First-principles data

Ge<sub>2</sub>Ni<sub>3</sub>SiTi<sub>3</sub> (space group P-62m, no. 189), neutral Si-on-Ge antisite defect (Si<sub>Ge</sub>), 27 atoms per supercell, pure elements as reference by DFT-r2SCAN => defect formation enthalpy ΔH<sub>f</sub> -0.42 eV
Sr3Ta4O12 (space group Im-3), neutral O vacancy, 38-atom cell, from the pure elements by DFT-HSE06 (remark: doubtful: it includes the strain energy of another functional's geometry) => defect formation enthalpy ΔH<sub>f</sub> 6.73 eV
AlAs<sub>2</sub>B (space group R3m, no. 160), neutral As-on-Al antisite defect (As<sub>Al</sub>) (site 2 of 2), 72 atoms per supercell, pure elements as reference by LAK (remark: doubtful: it includes the strain energy of another functional's geometry) => defect formation enthalpy ΔH<sub>f</sub> 2.49 eV
hafnium indium antimonide (Hf<sub>10</sub>In<sub>3</sub>Sb<sub>3</sub>) (space group P-62m, no. 189), neutral interstitial C (C<sub>i</sub>), 32 atoms per supercell, pure elements as reference by DFT-r2SCAN => defect formation enthalpy ΔH<sub>f</sub> -2.75 eV
ordered Ge<sub>0.5</sub>Si<sub>3.5</sub>C (space group R3m, no. 160), neutral interstitial C (C<sub>i</sub>), 30 atoms per supercell, pure elements as reference by DFT-HSE06 (remark: doubtful: it includes the strain energy of another functional's geometry) => defect formation enthalpy ΔH<sub>f</sub> 2.54 eV
ytterbium ruthenium silicide (YbRu<sub>2</sub>Si<sub>2</sub>) (space group I4/mmm, no. 139), neutral Ru monovacancy (V<sub>Ru</sub>), 25 atoms per supercell, pure elements as reference by MACE-MPA-0 (machine-learned potential) => defect formation enthalpy ΔH<sub>f</sub> 2.17 eV
Au3InGaSn (space group P21/m), neutral Sn-on-Ga antisite, 24-atom cell, from the pure elements by PET-OMAD-S (machine-learned potential) => defect formation enthalpy ΔH<sub>f</sub> 0.24 eV
CdSSe<sub>5</sub>Zn<sub>5</sub> (space group Cm, no. 8), neutral Se monovacancy (V<sub>Se</sub>) (site 2 of 5), 36 atoms per supercell, pure elements as reference by DFT-PBEsol => defect formation enthalpy ΔH<sub>f</sub> 2.84 eV
HfTa3V8 (space group P3m1), neutral V-on-Ta antisite (next to 1 Hf, 3 Ta and 12 V), 36-atom cell, from the pure elements by SOGGA (remark: doubtful: it includes the strain energy of another functional's geometry) => defect formation enthalpy ΔH<sub>f</sub> 0.89 eV
strontium chromium oxide (Sr<sub>3</sub>Cr<sub>2</sub>O<sub>8</sub>) (space group R-3m, no. 166), neutral O monovacancy (V<sub>O</sub>) (2-fold site), 26 atoms per supercell, pure elements as reference by DFT-r2SCAN => defect formation enthalpy ΔH<sub>f</sub> 4.43 eV
Y2Au3Al4Sn (space group P-4m2), neutral Al vacancy (site 1 of 3), 40-atom cell, from the pure elements by DFT-PBEsol => defect formation enthalpy ΔH<sub>f</sub> 2.36 eV
Sc<sub>2</sub>Zn<sub>3</sub>Al intermetallic (space group P6<sub>3</sub>/mmc, no. 194), neutral Zn monovacancy (V<sub>Zn</sub>), 36 atoms per supercell, pure elements as reference by DFT-PBEsol => defect formation enthalpy ΔH<sub>f</sub> 1.71 eV